DFT results

hexagonal La2O3 (space group #164), gold substitutional on lanthanum by r²SCAN → Au–O nearest-neighbour bond length for charge 0 1.99 Å, displacement of Au from the lattice site in charge state 0 1.08 Å, Au–O nearest-neighbour bond length for charge -2 2.01 Å, displacement of Au from the lattice site in charge state -2 1.07 Å, Au–O nearest-neighbour bond length for charge -4 2.98 Å, displacement of Au from the lattice site in charge state -4 1.01 Å
Sb substituting for the Si of a Si dangling bond back-bonded to two N and one O, near the Si4O5N2/Si(001) interface, 4.1 Å into the amorphous Si4O5N2 from interface 1 by HISS (remark: one site in one model; not checked against measurements) → passivation reaction energy (negative if exothermic) exchanging atoms with rhombohedral Sb and Si (Fermi level at mid-gap of Si) 2.66 eV
non-crystalline In–Ga–Zn oxide with [In]:[Ga]:[Zn] = 1:2:1, O atom (bonded to 1 In, 1 Ga and 1 Zn; 2.67 Å from the defect) at an O vacancy (charge 0; the missing O was bonded to 1 In and 2 Ga; nearest metals Ga at 1.6 Å, In at 1.9 Å, Ga at 2.4 Å, Zn at 2.8 Å and In at 3.6 Å) by LAK on r2SCAN geometries (remark: such values missed their lab check; a learned potential made the glass) → ¹⁷O NMR quadrupolar coupling parameter C_Q 2.76 MHz
β-phase Ga2O3 (C2/m) doped on Ga sites to Ta/(Ta + Ga) = 2.5 at.% (9.5×10²⁰ Ta atoms/cm³), periodic array of neutral dopants, site beside 6 O, at the undoped r2SCAN lattice, site symmetry m, no spin-orbit coupling by TASK on r2SCAN geometries (remark: the same calculation in HSE06 missed its lab check) → Fermi energy measured from the top of the valence band 5.058 eV, absorption-edge blueshift 1.010 eV, electron Drude effective mass 0.464 m0, unscreened plasma frequency 1.68 eV
the reaction Ti(N(CH3)2)4(g) + SiH4(g) → TiSi(s) + 4 CH3NCH2(g) + 4 H2(g) by rev-vdW-DF2 (remark: this method missed its lab check, putting depositions too far uphill) → ZPE-uncorrected reaction energy (electronic energies only) 4.86 eV, ΔG_rxn (200 °C, each gas at 1 bar) 0.31 eV, ΔG_rxn (300 °C, each gas at 1 bar) -0.48 eV, ΔG_rxn (400 °C, each gas at 1 bar) -1.29 eV
the aqueous cleavage of the Si-O bond of SiF-O at a corner of the prism Si6O9, on the edge between its two triangles, whose other corners bear H (a cluster model of SiO2) by water, 3 further explicit waters, in pure water, associative path by LC-ωPBE-D3(BJ)/SMD//B3LYP-D4 (remark: this method missed its lab check) → free energy of the pre-reaction complex with respect to the isolated reactants at 25 °C 20.8 kJ/mol, ΔG of TS1 for Si-O bond formation at 25 °C with respect to the separate reactants 40.8 kJ/mol, Gibbs energy change from the separated reactants to the first intermediate (adduct) at 25 °C 30.9 kJ/mol, TS2 free energy referenced to the free reactants (H-transfer step, T = 25 °C) 43.9 kJ/mol, ΔG(separated reactants → adduct Int2) at 25 °C 38.2 kJ/mol, G_rel of the 3rd TS (2 H transfers, T = 25 °C, separated reactants as reference) 56.9 kJ/mol
zinc-blende GaAs (space group #216), zinc substitutional on gallium complexed with a sulfur substitutional on arsenic, charge 0, atom: As with 1 Zn at 2.43 Å and 3 Ga at 2.43 to 2.44 Å, 2.4 Å from the defect by r²SCAN → net Bader charge on As in the ground state -0.68 e, Δq_Bader(As) relative to the pristine bulk -0.01 e
hydroxylated β-Ga2O3(010) with 5.8 μ1-OH and 5.8 μ-OH per nm², etch step *Ga + *OH + HF(g) + NH3(g) → *Ga-F + H2O(g) + NH3(g) (HF turning OH into H2O, with NH3 as the proton's relay), 1.37 nm² cell by r2SCAN+rVV10 → ΔE_ZPE (separated reactants → separated products) 0.01 eV
Ge(111), with one H on each top Ge atom, etch step (*Ge)2GeF2 + HF(g) + HF(g) → (*Ge)GeF3 + *GeH + HF(g) (HF breaking the Ge-Ge back bond, with a second HF as the proton's relay; once the site has reacted with 1 HF), 1.25 nm² cell by transition-state theory on HSE06-D3(BJ)//r2SCAN+rVV10 (remark: r2SCAN+rVV10 missed its lab check on barriers; a lower path may exist) → log10 of the rate constant in s⁻¹ for reaction from the adsorbed state at 25 °C -30.7, log10 of the rate constant in s⁻¹ for reaction from the adsorbed state at 250 °C -12.6, log10 of the rate constant in s⁻¹ for reaction from the adsorbed state at 600 °C -3.0
wurtzite ZnO, lithium interstitial complexed with a nitrogen substitutional on oxygen, in its lowest form at each charge by r²SCAN (remark: not checked against measurements) → lowest eigenvalue of the elastic dipole tensor in charge state 0 (positive for lattice expansion) 4.9 eV, second-largest principal component of the elastic dipole tensor for charge state 0 (positive if the defect expands the lattice) 5.0 eV, largest principal value of the elastic dipole tensor in charge state 0 (positive for lattice expansion) 5.8 eV
clean Co(0001), Si atom (bonded to H and 3 N) of intact adsorbed SiH(NMe2)3, coverage 1.19 per nm² by RPBE ΔSCF on r2SCAN+rVV10 geometries (remark: its lab check passed, but had no case like this; at best metastable, as a reacted form is lower) → Si 2p3/2 core-level binding energy (CLBE, Fermi-level reference, aligned to one measured peak) 101.17 eV
the first transition state in the aqueous cleavage of the Ti-O bond of Ti(OH)3-OTi(OH)3 (a cluster model of TiO2) by oxalic acid, 3 further explicit waters, etchant at 1 mol/L, a path on which the metal first binds the new group; at this point: Ti-O forms by ωB97M-V/SMD//B3LYP-D4 → Ti–O(leaving group) Wiberg bond index 0.89, IAO partial charge of the central Ti 1.50 e, IAO-derived partial atomic charge on the O being displaced -0.72 e, Wiberg index of the developing Ti···O bond 0.06
β-Si3N4(0001) with mixed NH2 (6.0 per nm²) and NH (6.0 per nm²) termination, reaction N-H* + Co(iPr-amd)2 → N-Co(iPr-amd)* + HiPr-amd (first ligand exchange; iPr-amd = N,N'-diisopropylacetamidinato), 1.50 nm² cell by rev-vdW-DF2//r2SCAN+rVV10 (remark: not checked against measurements) → E_des (product) 0.83 eV
wurtzite AlN (space group #186), aluminum vacancy complexed with a gallium substitutional on aluminum, charge -1, spin 1, about C1 symmetry, nucleus: Al with 4 N at 1.87 to 1.89 Å, 1.87 Å from the atom with the most spin by HSE (remark: the isotropic part lacks core polarization) → isotropic ²⁷Al HFCC -14.0 MHz, ²⁷Al anisotropic hyperfine constant b (A∥ = a + 2b) 0.58 MHz
AlAs (space group #216), As primary knock-on atom (PKA), bonded to 4 Al, 144-atom cell at 0 K, kicked along [0.75 0.4 1], 54° from pointing at a bonded neighbour, on a line that passes 1.4 Å from the As atom 3.8 Å ahead, one trajectory after a recoil of 17.2 eV by HSE06 on r2SCAN geometries (remark: not checked against measurements) → E_stored (relaxed defect configuration) 7.79 eV
reaction HF* → F* + H* on Si-terminated C54-TiSi2(111) precovered with 15.4 F per nm², 1.36 nm² cell by harmonic transition-state theory on r2SCAN+rVV10//rev-vdW-DF2 (remark: the same calculation in rev-vdW-DF2 missed its lab check on clean surfaces' barriers; the layer has a lower arrangement that the search missed; the surface itself rearranges; counts from the reactant's rearranged layer; may include a further rebuilding of the surface) → log₁₀ of the reaction probability per gas-surface collision at 300 °C, without blocking by the layer -2.7
non-crystalline In–Ga–Zn oxide with [In]:[Ga]:[Zn] = 5:1:3, O atom (bonded to 3 In and 1 Zn; 3.65 Å from the defect) at interstitial H (charge -1; as H on metal; nearest metals Zn at 1.7 Å, Zn at 1.9 Å, In at 2.3 Å, Ga at 2.4 Å and Zn at 3.1 Å) by HSE06 on r2SCAN geometries (remark: such values missed their lab check; a learned potential made the glass; usually not the lowest form at this charge; the sign means little, as η is near 1) → ¹⁷O NMR quadrupolar coupling parameter C_Q 2.17 MHz
monoclinic HfO2 (space group #14), hydrogen interstitial complexed with a tantalum substitutional on hafnium, charge -1, spin 1/2, about C1 symmetry, nucleus: H with 1 Ta at 1.79 Å and 1 Hf at 2.18 Å, part of the defect, 1.79 Å from the atom with the most spin by HSE → ¹H HFC Axx (principal value of smallest magnitude) -9.25 MHz, ¹H principal hyperfine coupling constant (intermediate in magnitude) -30.8 MHz, ¹H HFC Azz (principal value of largest magnitude) -32.4 MHz
non-crystalline In–Ga–Zn oxide with [In]:[Ga]:[Zn] = 3:2:1, O atom (bonded to 2 In and 1 Ga; 3.28 Å from the defect) at interstitial H (charge -1; as a hydroxyl; nearest metals Ga at 2.5 Å, In at 2.7 Å, In at 2.9 Å, In at 2.9 Å and In at 3.0 Å) by LAK on r2SCAN geometries (remark: such values missed their lab check; a learned potential made the glass; it may ionize in a larger cell; metals trap two of the electrons, and in HSE06 such forms are almost never as stable as charge +1; includes a lasting rearrangement of the glass) → ¹⁷O NMR quadrupolar coupling parameter C_Q 4.18 MHz
F_O in a-InGaZnO4, at an O site originally bonded to Zn at 1.91 Å, In at 2.09 Å, In at 2.18 Å, In at 2.27 Å by HISS (remark: a learned potential made the glass; not checked against measurements; one site in one model) → Fermi level, counted upwards from the conduction band minimum, at which the ion takes two electrons and parts into a neutral O vacancy and a distant ion (charge +1) -0.10 eV
GaAl3P4 (space group P-43m), Fe on Ga's site, an ordered alloy by DD-RSH-CAM (remark: less sure for a partly filled d or f shell; this method missed its lab check) → (0/−) CTL above the VBM 1.17 eV, (0/−) CTL below the CBM 1.30 eV
WC (space group #187), interstitial phosphorus diffusion, at rest P takes a site of C and pushes that atom out by r2SCAN+rVV10 on rescaled r2SCAN geometries (remark: not checked against measurements; the small cell strains the interstitial, raising its energy; the small cell strains the saddle, raising its energy; the barrier within one plane is at rougher settings; one hop wasn't confirmed by a DFT saddle, so a barrier may be higher) → diffusion barrier in the (001) plane without zero-point correction 2.24 eV, migration energy Em within the (001) plane including r2SCAN ZPE 2.22 eV
tetragonal SrTiO3, cobalt substitutional on titanium, net spin 2 μB at charge +1 and 1 μB at charge 0 by HISS (remark: the same atoms are lower as another defect; the spin is unsure; depends on the cell's size; may include a distortion of the host itself; such values missed their lab check) → emission linewidth at 0 K for electron capture by the +1 charge state 0.53 eV
cristobalite-like GeSe2 (space group I-42d), Mn on Ge's site by r2SCAN+rVV10 with HSE06 band edges (remark: less sure for a partly filled d or f shell; this method missed its lab check) → (+/0) CTL above the VBM 0.29 eV, (+/0) CTL below the CBM 2.08 eV, (0/−) CTL above the VBM 0.77 eV, (0/−) CTL below the CBM 1.60 eV, (−/2−) CTL above the VBM 1.56 eV, (−/2−) CTL below the CBM 0.81 eV